Relaxed structures from a DFT study of these cases:
- C on O's site with added F near the interface of amorphous SiO2 on amorphous InGaZnO4
- C on O's site near the interface of amorphous SiO2 on amorphous InGaZnO4

They can include metastable forms and reference structures, such as a clean host or a free molecule. Learned potentials proposed many of the starting structures, and made any amorphous part.

A periodic cell (Ga20In20O150Si35Zn20), relaxed in r2SCAN:
245
Lattice="11 0 0 0 11 0 0 0 26.3236" pbc="T T T"
O 6.88 4.577 0.066
Si 9.329 10.094 0.107
O 7.638 10.005 0.198
O 9.796 0.575 0.359
O 6.729 1.927 0.461
Zn 8.875 2.153 0.625
O 4.628 3.814 0.595
Zn 0.507 5.838 0.574
O 1.581 7.539 0.556
Ga 6.281 0.185 0.743
O 2.178 2.549 0.746
O 2.204 10.478 0.86
In 5.408 5.849 0.996
O 9.619 6.091 1.028
O 6.716 7.471 1.15
O 10.021 9.085 1.198
Zn 3.009 3.936 2.019
In 8.688 7.598 1.977
Ga 0.932 8.769 1.974
O 9.064 3.367 2.09
In 1.949 1.053 2.227
O 1.109 4.832 2.205
O 6.004 10.807 2.494
O 4.276 5.505 2.726
Ga 10.69 3.734 2.824
Zn 4.577 9.436 2.81
O 2.677 8.515 2.929
O 5.937 2.968 3.101
O 10.928 7.579 3.17
O 0.74 10.326 3.164
O 0.456 2.125 3.253
O 3.146 2.548 3.446
Zn 7.833 2.703 3.4
O 3.511 10.974 3.467
O 8.141 8.592 3.698
Ga 5.551 4.614 3.828
Zn 7.488 10.384 3.765
Zn 0.815 6.007 3.921
Zn 3.639 7.061 3.874
O 8.537 0.985 4.006
In 5.058 1.311 4.014
O 6.991 5.763 3.95
Ga 2.209 9.915 4.269
O 10.309 4.694 4.423
O 5.087 8.319 4.369
In 10.593 0.732 4.531
Zn 6.839 7.545 4.916
In 9.923 8.266 4.899
O 2.368 6.234 5.052
O 6.295 0.025 5.244
Ga 2.527 2.194 5.176
O 7.337 3.22 5.376
O 1.656 0.573 5.455
O 4.715 4.653 5.46
In 8.345 5.031 5.454
O 9.923 10.136 5.669
O 2.433 9.04 5.833
O 4.204 1.844 5.943
O 8.563 7.025 5.963
Zn 5.202 9.505 6.017
O 1.785 3.589 6.115
In 7.907 1.295 6.192
O 10.048 2.016 6.164
Zn 10.858 3.827 6.161
Ga 3.068 4.974 6.337
O 0.054 7.152 6.27
Ga 5.581 3.573 6.741
Ga 1.762 7.539 6.696
O 6.452 8.277 6.885
O 9.514 4.81 7.32
In 2.127 10.548 7.388
O 6.259 1.994 7.473
O 6.71 4.878 7.488
O 2.591 6.198 7.638
O 4.308 10.241 7.586
Zn 9.957 10.416 7.568
Ga 4.706 1.032 7.728
Ga 9.717 6.814 7.65
O 3.967 3.941 7.793
O 7.964 10.874 7.888
Zn 10.619 1.984 8.109
Zn 6.001 6.652 8.093
Ga 7.675 8.909 8.128
O 1.723 8.663 8.347
O 9.546 8.681 8.289
O 0.435 0.285 8.361
O 2.93 1.308 8.472
O 8.769 2.313 8.515
Ga 8.076 4.047 8.516
Ga 2.569 3.15 8.626
O 0.753 3.478 8.806
O 7.91 6.846 8.758
O 10.952 6.569 9.083
O 4.72 7.648 9.133
Ga 7.404 1.212 9.304
In 2.747 7.111 9.532
O 5.507 0.734 9.599
Ga 10.87 4.872 9.684
Zn 0.28 8.841 9.672
O 6.79 3.148 9.804
O 6.993 9.146 9.841
In 4.959 9.603 9.801
O 8.997 4.73 10.09
Zn 5.06 2.598 10.395
O 3.171 2.947 10.429
Ga 8.164 6.397 10.493
In 2.442 0.944 10.754
O 3.658 5.724 10.791
O 10.482 10.241 10.783
O 3.224 10.082 10.89
O 8.183 0.659 11.008
O 1.487 7.972 11.129
In 8.589 9.501 11.063
O 0.662 4.969 11.36
O 6.783 5.649 11.518
Ga 10.09 0.977 11.6
In 7.596 3.6 11.644
Zn 2.593 4.368 11.63
O 9.167 7.422 11.622
O 0.84 1.676 11.824
Ga 5.047 6.339 11.851
O 9.386 2.745 12.003
O 4.882 8.225 12.051
O 5.778 2.586 12.282
In 0.274 6.848 12.424
O 3.431 1.317 12.728
Zn 10.87 3.769 12.697
In 2.76 8.883 12.672
O 7.62 9.44 12.938
O 5.776 0.093 13.15
Zn 7.745 0.456 13.175
Si 4.966 1.509 13.241
O 9.8 0.092 13.297
O 4.501 5.576 13.403
Ga 5.815 9.116 13.425
O 2.236 4.189 13.54
O 2.159 6.893 13.558
Zn 8.575 7.861 13.61
O 10.159 5.453 13.652
O 10.467 8.44 13.664
O 1.339 10.35 13.693
In 1.736 1.661 13.924
Si 3.023 5.559 14.041
Si 10.778 9.989 14.032
O 10.849 2.584 14.285
O 6.668 7.628 14.402
O 4.129 9.253 14.423
O 8.033 2.007 14.464
O 4.916 2.085 14.734
Si 9.492 2.457 15.123
Si 9.79 5.385 15.22
In 6.464 3.147 15.376
O 6.478 5.102 15.373
O 8.695 6.577 15.478
O 9.067 3.971 15.609
Si 7.025 6.571 15.576
O 10.359 10.111 15.62
O 3.249 5.619 15.656
O 2.134 1.893 15.892
Si 4.118 9.645 16.006
O 0.097 5.517 16.147
O 5.449 10.559 16.221
O 9.76 1.545 16.427
O 2.803 10.424 16.503
O 7.934 10.736 16.644
Si 9.543 10.964 16.709
O 6.63 7.131 17.038
O 4.302 8.371 16.968
Si 2.474 0.914 17.086
O 4.493 3.73 17.075
Si 3.536 5.07 17.121
Si 6.511 0.162 17.248
O 6.287 1.84 17.283
Si 0.574 5.363 17.677
O 2.084 4.763 17.791
Si 5.265 7.428 17.849
O 3.784 1.358 17.983
Si 4.906 2.482 18.016
O 4.389 6.083 18.067
O 1.305 0.875 18.195
O 10.034 10.61 18.202
O 0.54 6.872 18.276
O 10.553 4.415 18.506
O 6.311 10.689 18.773
Si 10.99 0.602 19.064
O 5.773 8.135 19.229
O 10.117 1.938 19.34
O 5.333 2.982 19.479
O 2.554 8.051 19.562
Si 1.116 7.31 19.708
Si 10.351 3.459 19.801
Si 5.802 9.63 19.894
O 4.262 9.907 20.312
O 3.142 3.977 20.502
O 0.128 8.326 20.487
O 0.398 10.944 20.468
O 1.329 5.972 20.574
O 0.678 3.454 20.712
Si 4.714 3.776 20.75
O 9.104 3.984 20.706
Si 3.301 8.725 20.842
O 5.344 5.26 20.896
Si 1.774 4.537 21.137
O 6.661 9.799 21.239
Si 0.613 9.622 21.353
O 4.08 7.557 21.652
O 2.167 9.404 21.762
O 4.96 2.927 22.089
Si 5.052 6.341 22.073
Si 8.82 3.909 22.302
O 6.494 6.935 22.423
O 7.54 2.972 22.577
O 1.91 4.732 22.725
O 10.821 9.768 22.726
O 8.906 7.996 22.845
Si 6.747 10.327 22.795
O 6.07 0.787 22.98
O 10.171 3.402 23.025
O 8.537 5.374 22.968
Si 6.116 2.388 23.084
O 8.337 10.564 23.058
Si 7.867 6.834 23.233
O 4.377 5.537 23.33
Si 9.424 9.431 23.419
O 6.124 9.281 23.827
Si 2.923 5.077 23.928
O 5.785 2.902 24.581
Si 10.57 3.455 24.603
O 0.742 2.373 24.849
O 2.977 3.714 24.806
O 2.394 6.377 24.756
O 7.598 6.874 24.837
O 9.667 9.388 25.004
O 2.994 0.954 25.127
O 2.841 9.12 25.09
O 10.911 4.949 25.188
O 9.129 3.193 25.341
Si 2.251 2.393 25.458
In 8.716 5.269 25.741
Si 2.778 7.618 25.743
In 6.23 8.459 25.672
Si 3.192 10.511 25.899
Si 5.946 3.247 26.161
O 4.332 7.325 26.219
O 4.806 10.341 26.299
